Al$_{5}$FeRu$_{4}$ (P4/mmm, No. 123), point defect $\mathrm{Al_{Ru}}^{0}$ (8-fold site), 40-atom cell / DFT-r2SCAN / mean outward shift of the defect site's first shell of neighbours: 0.136 Å / largest shift of a host atom: 0.325 Å
La$_{6}$Sb$_{5}$Se (C2/m, No. 12), point defect $\mathrm{K_{La}}$ (site 1 of 2), 1 in 18 / DFT-r2SCAN / lattice constant a: 7.985 Å / lattice constant b: 13.82 Å / lattice constant c: 7.976 Å / mean distance from the doped site to its 6 nearest neighbours: 3.376 Å / change in volume per atom: 1.155 %